amorphous InGaZnO4, O atom (bonded to 1 In, 2 Ga and 1 Zn; 2.85 Å from the defect) at interstitial H (charge -1; as H on metal; nearest metals Zn at 1.6 Å, Zn at 1.7 Å, Ga at 2.5 Å, Ga at 2.8 Å and In at 3.5 Å) by r2SCAN (remark: not checked against measurements; a learned potential made the glass; usually not the lowest form at this charge; includes a lasting rearrangement of the glass; without the cell's charged background, about 0.2 eV higher per unit of positive charge; with the core hole its sign may differ) → initial-state O 1s core-level shift (CLS) from the mean O binding energy in the defect-free film 0.53 eV, O 1s binding energy shift in the initial-state approximation, relative to the same atom without the defect -0.07 eV